Calculations on the (001) surface of PdCuSn [I4/mmm] (20.3 Å film) with HSE06 hybrid DFT (remark: doubtful) yield a density of states within about 0.2 eV of the Fermi energy of 0.348 states/eV per atom.
With optB88-vdW, we obtain for the (11-20) face of ordered Hf0.5Zr0.5N [P-6m2, hexagonal] (d_slab = 6.3 Å) a density of states within about 0.2 eV of the Fermi energy of 0.521 states/eV per atom.
Calculations on a film, in (100) orientation, of zirconium titanium arsenide (ZrTiAs) (approximately 8 Å thick) with HSE06 hybrid DFT yield a density of states within about 0.2 eV of the Fermi energy of 0.710 states/eV per atom.
Calculations on the (110) surface of V3Mo [Fm-3m] (4.2 Å film) with r2SCAN+SOC yield a density of states within about 0.2 eV of the Fermi energy of 1.579 states/eV per atom.
With DFT (PBEsol), we obtain for the (10-10) face of intermetallic La2Ir [P-3m1, trigonal] (d_slab = 14.6 Å) a density of states within about 0.2 eV of the Fermi energy of 1.033 states/eV per atom.
With DFT-LDA, we obtain for an isolated sheet of niobium telluride (NbTe2) [P-6m2, hexagonal] (3 monolayers) a density of states within about 0.2 eV of the Fermi energy of 1.018 states/eV per atom.
With MS0, we obtain for intermetallic Mg3IrAu2 [P4/mmm, tetragonal] a density of states within about 0.2 eV of the Fermi energy of 0.276 states/eV per atom.
Calculations on an isolated sheet of hafnium zirconium tantalum selenide (Hf2ZrTaSe8) [Pm, monoclinic] (1-layer slab) with rev-vdW-DF2 yield a density of states within about 0.2 eV of the Fermi energy of 0.316 states/eV per atom.
Calculations on the (010) face of C1 Co1 Fe1 Ge2 La2 [Cm, monoclinic] (d_slab = 8.0 Å) with HSE06 hybrid DFT yield a density of states within about 0.2 eV of the Fermi energy of 0.429 states/eV per atom.
With rMGGAC, we obtain for intermetallic VAu [P21/m, monoclinic] a density of states within about 0.2 eV of the Fermi energy of 0.692 states/eV per atom and an avg. Fermi velocity v_F of 3.676 10⁵ m/s.
With vdW-DF3-opt1, we obtain for Pt4AuCu [P4/mmm] a density of states within about 0.2 eV of the Fermi energy of 1.250 states/eV per atom.
Calculations on the (100) face of intermetallic Ti5In2Bi [I4/mmm, tetragonal] (d_slab = 10.4 Å) with vdW-DF3-opt2 yield a density of states within about 0.2 eV of the Fermi energy of 1.111 states/eV per atom.
With DFT (PBEsol), we obtain for the (101) face of ordered Hf2.5Ti0.5Rh2 [P4/mmm, tetragonal] (d_slab = 9.6 Å) a density of states within about 0.2 eV of the Fermi energy of 1.063 states/eV per atom.
Calculations on the (001) face of intermetallic SrPt4Ga2 [P42/mnm, tetragonal] (d_slab = 8.0 Å) with r2SCAN meta-GGA (remark: doubtful) yield a density of states within about 0.2 eV of the Fermi energy of 0.360 states/eV per atom.
Calculations on a film, in (10-10) orientation, of chromium germanide (CrGe) (thickness ~12 Å, Pb replacing the outermost Ge atoms) with BEEF-vdW (remark: doubtful) yield a density of states within about 0.2 eV of the Fermi energy of 0.792 states/eV per atom, a spin polarisation of the electronic states near the Fermi level of 1.48 % and a maximum spin magnetic moment on a single atom of 0.820 Bohr magnetons.
Calculations on the (101) face of lanthanum chromium phosphide (LaCr2P2) [I4/mmm, tetragonal] (d_slab = 3.6 Å) with DFT (PBEsol) yield a density of states within about 0.2 eV of the Fermi energy of 0.901 states/eV per atom, a spin polarisation of the electronic states near the Fermi level of 3.85 % and a maximum spin magnetic moment on a single atom of 0.176 Bohr magnetons.